spinel CdGa2O4 (Fd-3m), neutral Cd-on-Ga antisite, 28-atom cell | DFT-PBEsol (remark: doubtful) | total spin magnetic moment of the cell 0.350 μB | maximum local spin moment 0.074 μB
ordered Ge₀.₅Si₂.₅N₄ (I-4), Al-for-Si substitution (site 2 of 2), 1 of 10 replaced | revPBE | total spin magnetic moment of the cell 1 μB | maximum local spin moment 0.101 μB
TiNbN₂ (titanium niobium nitride) (I4₁/amd), (001) facet, d_slab = 4.3 Å | optB86b-vdW | density of states within about 0.2 eV of the Fermi energy 0.724 states/eV per atom
intermetallic Ni₃Ga₄ (C2/m), (001) facet, d_slab = 13.7 Å | DFT-PBE | WF 4.2 eV
ScAlN2 (Pmmn), (010) surface, 4.4 Å film | DFT (r2SCAN) | EA 2.0 eV
ordered Hf₀.₇₅Zr₀.₂₅O₂ (Amm2), Sc-for-Hf substitution (site 1 of 2), 1 of 6 replaced | DFT-PBE | substitution energy 2.7 eV
InAlO₃ (indium aluminum oxide) (R3c) | SevenNet-l3i5 (machine-learned potential) | volume 11 Å³/atom
HfZrTiN₃ (hafnium zirconium titanium nitride) (Imm2), (010) facet, d_slab = 4.5 Å | r2SCAN+rVV10 (remark: doubtful) | density of states within about 0.2 eV of the Fermi energy 0.457 states/eV per atom
zincblende CdTe, (110) facet, d_slab = 9.2 Å | DFT (r2SCAN) (remark: doubtful: it includes the strain energy of another functional's geometry) | surface energy γ 0.3 J m-2
SnGeBi₄Te₈ (C2/m), 2D sheet, 1 layer thick | rVV10 | ΔE_f -0.2 eV/atom
Cu₆Br₅Cl (P31m) | GFN1-xTB (tight binding) | bulk modulus 52 GPa
ordered InAs₀.₅Sb₀.₅ (Cm), (010) facet, d_slab = 8.5 Å | PET-OMat-S (machine-learned potential) | surface energy γ 0.3 J m-2